Calculated properties

C1 Mo3 N3 Nb1 (space group No. 156), +1.6% isotropic strain within the (0001) plane by r2SCAN → volume 10.6 Å³ per atom